First-principles data

| Formula | Symmetry | System | Theory | Remark | Activation energy for Al-vacancy-mediated diffusion at equilibrium under Au-rich conditions, referenced to the most stable site [eV] | Al-rich equilibrium activation enthalpy of diffusion via V_Al, with its most stable site as the zero of energy [eV] |
|---|---|---|---|---|---|---|
| AuAl2 | Fm-3m | dissolved Rh, rich limits set by the pure elements or spontaneous vacancies, ignoring other compounds | optB86b-vdW on r2SCAN geometries | the same calculation in r2SCAN missed its lab check | 3.16 | 5.80 |